First-principles data

elementary step CHCO* + * → CHC* + O* on Ru(0001)
functional: harmonic transition-state theory on rev-vdW-DF2
remark: this method missed its lab check on barriers
log10 of the forward rate constant in s⁻¹ at 200 °C: -0.9
log10 of the forward rate constant in s⁻¹ at 300 °C: 1.4
log10 of the forward rate constant in s⁻¹ at 400 °C: 3.1
base-10 logarithm of the per-site reverse rate constant in s⁻¹ at 300 °C and unit coverages: -5.6

adsorbate-free β-Ga2O3(010), ligand transfer O* + SiF4 → O-SiF3* + F*, which hands F to a top Ga atom (originally bonded to 3 O), 1.37 nm² supercell
functional: HSE06-D3(BJ)//r²SCAN+rVV10
remark: not checked against measurements; a higher saddle may lie on the way; the saddle covers only a later part of the step; the saddle covers only part of the step; the surface is metastable, as it has a lower form
Eb,rev: 0.27 eV

gas-phase reaction Cu(dmp)2 → Cu(dmp) + dmp, dmp: 3-dimethylaminopropyl
functional: a collision-limit estimate on PBE0-D3(BJ)
remark: not checked against measurements
log10 of an upper bound on the high-pressure rate constant in s⁻¹ at 200 °C: -0.4
log10 of an upper bound on the high-pressure rate constant in s⁻¹ at 300 °C: 3.4
log10 of an upper bound on the high-pressure rate constant in s⁻¹ at 400 °C: 6.1

baddeleyite (zirconium(IV) oxide), point defect Cu_Zr, charge -2, spin 1/2, about C1 symmetry, nucleus: O with 1 Cu at 1.94 Å and 2 Zr at 2.01 to 2.11 Å, 1.94 Å from the atom with the most spin
functional: HSE06 hybrid DFT
integrated p spin density inside the atomic PAW sphere: 0.054 electrons

a-Si3N4 with 4.3 NH2/nm² and 4.3 NH/nm², reaction Mo(CO)6 → MoC6O6(NH2)* (in which the surface's Si-N bond parts, with what it took from the surface in brackets) at a full inhibitor layer of 2,2,6,6-tetramethyl-3,5-heptanedione (enol) (bound by Hthd + NH2* → C11H19O2* + NH3; 1.7 per nm²), at a gas pressure of 10 Pa, in a 1.16 nm² simulation cell
functional: transition-state theory on optB88-vdW//r²SCAN+rVV10
remark: not checked against measurements; from a constrained structure, not a true saddle; its edge-sharing tetrahedra may be unusually reactive; one patch of a glass that a learned potential made; the slab has a lower form; with estimated vibrations
log k (base 10, k in s⁻¹) for the surface reaction from the adsorbed state at 250 °C: -33.1

Mo(N(CH3)2)4 adsorbed on Mo(110) precovered with 3.4 N(CH3)2 per nm², supercell area of 1.75 nm²
functional: rev-vdW-DF2
net Bader charge of the adsorbate: -0.95 e
adsorption-induced work function shift Δφ: -0.18 eV
ω_max of the adsorbate (harmonic): 3122 1/cm

gas-phase dissociation AlH(NHMe)⁻ → AlH + NHMe⁻
functional: ωB97M-V//ωB97X-D3(BJ)
remark: not checked against measurements
dissociation energy at 0 K: 3.28 eV

aqueous-phase scission of the gallium–oxygen bond in Ga(OH)2(H2O)-OGa(OH)2(H2O) (a molecular model for Ga2O3) by the HF2⁻ ion, 3 additional explicit H₂O, etchant at 1 mol L⁻¹, path starting with binding of the new group at the metal center
functional: r²SCAN-D4/SMD//B3LYP-D4
remark: this method missed its lab check; rough, as its top isn't a saddle; the metal has fewer neighbors than in many solids, so may react far more easily than its film; the metal may hold too few waters; ωB97M-V's barriers on metals are below measured ones; forms with a further bridge, which can be much lower, were left out
Gibbs free energy barrier at 25 °C (largest rise from the reactants or any preceding minimum): 22.0 kJ/mol
log₁₀(k_TST/s⁻¹) per bond (25 °C, [etchant] = 1 M): 8.9